1. rhodium tin sulfide (Rh2Sn3S3) in No. 148: r²SCAN lattice thermal conductivity in its best direction at 300 K by the Boltzmann equation in r2SCAN 9.50 W/(m K)
2. BaMg3SiN4 in Cm: r2SCANh calculated least direct gap 3.15 eV, density 4.17 g/cm³; vs lab value: BaMg3SiN4 (P-1): band gap 4.0 eV (approximate)
3. gallium antimonate in No. 65: r2SCAN+U lattice thermal conductivity along a at 300 K by the Boltzmann equation in r2SCAN+U 36.69 W/(m K), lattice thermal conductivity along b at 300 K by the Boltzmann equation in r2SCAN+U 18.95 W/(m K), lattice thermal conductivity along c at 300 K by the Boltzmann equation in r2SCAN+U 44.31 W/(m K), lattice thermal conductivity in its best direction at 300 K by the Boltzmann equation in r2SCAN+U 44.31 W/(m K), free path beyond which half of the heat is carried at 300 K by the Boltzmann equation in r2SCAN+U 62.5 nm, mean lattice thermal conductivity with one isotope of each element at 300 K by the Boltzmann equation in r2SCAN+U 33.74 W/(m K)
4. magnesium cadmium telluride (MgCdTe2) in No. 115: r2SCAN+rVV10 lattice thermal conductivity in its best direction at 300 K by the Boltzmann equation in r2SCAN 5.51 W/(m K), rise in the lattice thermal conductivity in r2SCAN with dispersion forces at 300 K with one isotope of each element 2.13 %
5. huntite (CaMg3(CO3)4): r²SCAN lattice thermal conductivity along a at 300 K by the Boltzmann equation in r2SCAN 2.90 W/(m K), lattice thermal conductivity along b at 300 K by the Boltzmann equation in r2SCAN 2.90 W/(m K), lattice thermal conductivity along c at 300 K by the Boltzmann equation in r2SCAN 3.29 W/(m K), free path beyond which half of the heat is carried at 300 K by the Boltzmann equation in r2SCAN 5.1 nm, mean lattice thermal conductivity with one isotope of each element at 300 K by the Boltzmann equation in r2SCAN 3.06 W/(m K), share of the heat-carrying phonons' scattering that is by four-phonon collisions at 300 K by the Boltzmann equation in r2SCAN 37.6 %
6. SrNi4Sn2 in I4/mcm: r2SCAN+rVV10 width of the hyperbolic range of photon energy 0.00 eV, chroma C* 4, lightness L* 69.2, redness a* 2, yellowness b* 3, least plasma energy over polarisations 3.13 eV
7. potassium sodium indium phosphide (K2NaInP2) in No. 72: HSE06 calculated least direct gap 1.81 eV, calculated band gap with spin-orbit coupling 1.80 eV, density 2.80 g/cm³, energy above competing phases -48 meV/atom; vs lab value: K2NaInP2 (phase not stated): density 2.813 g/cm³ (orthorhombic, X-ray density)
8. Mo2SeS3 in P3m1: r2SCAN+rVV10 bulk modulus 56 GPa
9. strontium niobium oxide (SrNb8O14) in No. 55: derived from AMSET without the carriers' screening of phonons (r2SCAN's bands fitted to HSE06's, with spin-orbit coupling), and from the phonons' Boltzmann equation (r2SCAN) peak figure of merit with holes at 600 K for the lattice scaled from 300 K 0.073
10. La-Pd-Cd compound LaPdCd2 in No. 63, (112) surface plane: r2SCAN+rVV10 work function 3.68 eV
11. TcCo2Ga4 in P4/mmm: r²SCAN density 8.60 g/cm³, energy above competing phases 46 meV/atom, cohesive energy 4.04 eV/atom, states at Fermi level 0.51 per eV per atom
12. Mg2Ge3O8 in C2/m: Meep, on r2SCAN+rVV10 with the gap of HSE06 efficiency of a flat lens's zone at 633 nm 16.2 %
13. Cu2ZnGeTe2S2 in No. 31, temperature: 300, mass of: S, mass: 127.6: Boltzmann equation in r2SCAN, with S's mass set to 127.6 mean lattice thermal conductivity at 300 K by the Boltzmann equation in r2SCAN, with one element's mass changed 5.24 W/(m K), lattice thermal conductivity in its best direction at 300 K by the Boltzmann equation in r2SCAN, with one element's mass changed 6.07 W/(m K), lattice thermal conductivity in its worst direction at 300 K by the Boltzmann equation in r2SCAN, with one element's mass changed 4.04 W/(m K), ratio of the best direction's lattice thermal conductivity to the worst's at 300 K by the Boltzmann equation in r2SCAN, with one element's mass changed 1.50, mean lattice thermal conductivity with one isotope of each element at 300 K by the Boltzmann equation in r2SCAN, with one element's mass changed 5.31 W/(m K), mean width of the phonons, as a share of their frequency, at 300 K by the Boltzmann equation in r2SCAN, with one element's mass changed 1.69 %
14. AgZn2InS4 in I-42m: r²SCAN lattice thermal conductivity along a at 300 K by the Boltzmann equation in r2SCAN 3.86 W/(m K), lattice thermal conductivity along b at 300 K by the Boltzmann equation in r2SCAN 3.86 W/(m K), lattice thermal conductivity along c at 300 K by the Boltzmann equation in r2SCAN 3.51 W/(m K), free path beyond which half of the heat is carried at 300 K by the Boltzmann equation in r2SCAN 58.2 nm, mean lattice thermal conductivity with one isotope of each element at 300 K by the Boltzmann equation in r2SCAN 3.79 W/(m K), share of the heat-carrying phonons' scattering that is by four-phonon collisions at 300 K by the Boltzmann equation in r2SCAN 26.6 %
15. zirconium gallium sulfide (Zr4Ga2S) in No. 12, (20-3) surface plane: r²SCAN surface energy 1.54 J/m²
16. scandium oxyfluoride in No. 123: r2SCAN+rVV10 density 3.64 g/cm³, cohesive energy 6.60 eV/atom